DFT results

wurtzite CoO(0001) with 5.7 bridging OH per nm² (a model of cobalt's native oxide), reaction O-H* + Mo(cht)(CO)3 → O-Mo(CO)3(cht·H)* (Mo(cht)(CO)3 = tricarbonyl(cycloheptatriene)molybdenum), 1.40 nm² cell by r2SCAN+rVV10 (remark: this method missed its lab check on barriers; includes a rearrangement of the surface; the adsorbed molecule has a nearly broken bond) -> Ea from the adsorbed state 1.20 eV
clean (100) surface of TiN, reaction C6H18NSi2* → CH3* + C5H15NSi2* at a full inhibitor layer of hexamethyldisilazane (bound by SiMe3(NHSiMe3) → Si2C6H18N* + ½ H2; 1.7 per nm²), A = 1.78 nm² per cell by optB88-vdW//r2SCAN+rVV10 (remark: r2SCAN+rVV10 missed its lab check on layers' densities and losses; an unconfirmed saddle; the saddle may be that of another motion) -> kinetic barrier 1.63 eV
bare Cu(111), reaction C7H5O2* → C7H5O* + O* at a full inhibitor layer of benzoic acid (bound by PhCOOH → C7H5O2* + ½ H2; 5.4 per nm²), 1.48 nm² cell by RPBE//r2SCAN+rVV10 (remark: r2SCAN+rVV10 missed its lab check on layers' densities and losses; other bonds change too) -> kinetic barrier 2.79 eV
amorphous SiO2 with 4.1 OH per nm², reaction O-H* + Co(iPr-amd)2 → O-Co(iPr-amd)* + HiPr-amd (Co(iPr-amd)2 = bis(N,N'-diisopropylacetamidinato)cobalt), 1.45 nm² cell by rev-vdW-DF2//r2SCAN+rVV10 (remark: r2SCAN+rVV10 missed its lab check on barriers; from a constrained structure, not a true saddle; one patch of a glass that a learned potential made; the slab has a lower form) -> Ea from the adsorbed state 0.60 eV, transition-state energy relative to the separated reactants -0.75 eV
bare β-Mo2N(001), reaction HfCl4 → HfCl3* + Cl*, A = 1.44 nm² per cell by r2SCAN+rVV10 (remark: this method missed its lab check on barriers; r2SCAN+rVV10's magnetism here may be an artefact; the slab has a lower form) -> Ea from the adsorbed state 0.88 eV, transition-state energy relative to the separated reactants -3.20 eV
amorphous HfO2 with 6.7 OH per 100 Å² of surface, reaction ZnEt2 → ZnEt* + Et* (ZnEt2 = diethylzinc), A = 1.19 nm² per cell by HSE06-D3(BJ)//r2SCAN+rVV10 (remark: r2SCAN+rVV10 missed its lab check on barriers; one patch of a glass that a learned potential made) -> Ea from the adsorbed state 0.57 eV, transition-state energy relative to the separated reactants -0.59 eV
amorphous Al2O3 with 7.2 OH per 100 Å² of surface, reaction C8H11O2Si* + H* → C6H6 + C2H6O2Si* at a full inhibitor layer of trimethoxy(phenyl)silane (bound by SiPh(OMe)3 + H* → SiC8H11O2* + CH4O; 1.8 per nm²), A = 1.11 nm² per cell by ωB97M-V//r2SCAN+rVV10 (remark: r2SCAN+rVV10 missed its lab check on layers' densities and losses; one patch of a glass that a learned potential made; the slab has a lower form) -> kinetic barrier 1.44 eV, E_rxn, separated final state 1.38 eV
clean Ru(10-10) surface, reaction [C6H5N]H* + Ru(EtCp)2 → [C6H5N]Ru(EtCp)* + EtCpH (Ru(EtCp)2 = bis(ethylcyclopentadienyl)ruthenium) at a full inhibitor layer of aniline (bound by aniline → C6H6N* + ½ H2; 3.3 per nm²), A = 0.92 nm² per cell by optB88-vdW//r2SCAN+rVV10 (remark: not checked against measurements; a spectator ligand has slipped on or left its metal; an unconfirmed saddle; crowded by its periodic images; its electronic state is in doubt; r2SCAN+rVV10's magnetism here may be an artefact) -> Ea from the adsorbed state 3.33 eV
Si(100)-(2×1), with one NH2 and one H on each dimer, and every NH2 on the same side of the row, reaction MoO2Cl2 → MoOCl2* + O*, 1.18 nm² cell by optB88-vdW//r2SCAN+rVV10 (remark: r2SCAN+rVV10 missed its lab check on barriers; an approximate top, which may be no true saddle; its electronic state is in doubt) -> Ea from the adsorbed state 0.70 eV, transition-state energy relative to the separated reactants -0.52 eV
a-MoO3 with 4.1 OH/nm² (Mo native oxide model), reaction C4H12NSi* + H2O → C4H13NOSi + H* at a full inhibitor layer of bis(dimethylamino)dimethylsilane (bound by SiMe2(NMe2)2 + H* → SiC4H12N* + C2H7N; 2.0 per nm²), A = 1.46 nm² per cell by rev-vdW-DF2//r2SCAN+rVV10 (remark: r2SCAN+rVV10 missed its lab check on layers' densities and losses; from a constrained structure, not a true saddle; one patch of a glass that a learned potential made) -> Ea from the adsorbed state 0.62 eV, transition-state energy relative to the separated reactants -0.13 eV
disordered RuO2 on Ru(0001) with an OH density of 3.8 nm⁻² (ruthenium native-oxide model), reaction hexyne → C6H10* (in which its C bonds to the surface's O; hexyne = 3-hexyne), A = 1.57 nm² per cell by RPBE//r2SCAN+rVV10 (remark: r2SCAN+rVV10 missed its lab check on barriers; its electronic state is in doubt; one patch of a glass that a learned potential made) -> Ea from the adsorbed state 0.13 eV, transition-state energy relative to the separated reactants 0.82 eV
clean Mo(110) surface, reaction CoCp2 → Co(C5H5)* + C5H5* (CoCp2 = bis(cyclopentadienyl)cobalt), A = 1.12 nm² per cell by rev-vdW-DF2//r2SCAN+rVV10 (remark: r2SCAN+rVV10 missed its lab check on barriers; crowded by its periodic images; from a constrained structure, not a true saddle; the adsorbed molecule has a nearly broken bond) -> Ea from the adsorbed state 1.38 eV
hydroxylated m-ZrO2(-111) slab carrying 4.5 bridging OH per nm², reaction O-H* + Ru(EtCp)(dmpd) → O-Ru(EtCp)* + Hdmpd (Ru(EtCp)(dmpd) = (2,4-dimethylpentadienyl)(ethylcyclopentadienyl)ruthenium), A = 1.33 nm² per cell by r2SCAN+rVV10 (remark: this method missed its lab check on barriers) -> Ea from the adsorbed state 1.48 eV, transition-state energy relative to the separated reactants 0.43 eV
amorphous Si3N4 with F and NH surface densities of 4.3 and 4.3 nm⁻², respectively, reaction N-H* + Hf(NEtMe)4 → N-Hf(NEtMe)3* + HNEtMe (Hf(NEtMe)4 = tetrakis(ethylmethylamido)hafnium), A = 1.16 nm² per cell by HSE06-D3(BJ)//r2SCAN+rVV10 (remark: r2SCAN+rVV10 missed its lab check on barriers; crowded by its periodic images; its edge-sharing tetrahedra may be unusually reactive; one patch of a glass that a learned potential made; the slab has a lower form) -> Ea from the adsorbed state 0.73 eV, transition-state energy relative to the separated reactants -0.74 eV
bare Co(0001), reaction C5H14NSi* + H2O → SiMe3(NMe2) + OH* at a full inhibitor layer of (dimethylamino)trimethylsilane (bound by SiMe3(NMe2) → SiC5H14N* + ½ H2; 2.0 per nm²), 1.47 nm² cell by RPBE//r2SCAN+rVV10 (remark: r2SCAN+rVV10 missed its lab check on layers' densities and losses) -> Ea from the adsorbed state 1.10 eV, transition-state energy relative to the separated reactants 1.11 eV, maximum barrier from a local minimum on the reaction path 0.88 eV, reaction energy to the adsorbed products, relative to the separated reactants -0.70 eV, ΔE_rxn (separated reactants → separated products) -1.42 eV, desorption energy of the gaseous by-product -0.73 eV
bare cubic TaN(100), distorted, reaction Ru(acac)3 → Ru(acac)2* + acac* (Ru(acac)3 = tris(acetylacetonato)ruthenium), A = 1.54 nm² per cell by RPBE//r2SCAN+rVV10 (remark: r2SCAN+rVV10 missed its lab check on barriers; crowded by its periodic images; from a constrained structure, not a true saddle; its electronic state is in doubt; the adsorbed molecule has a nearly broken bond; the ideal slab's distortion is peculiar to this cell) -> Ea from the adsorbed state 0.26 eV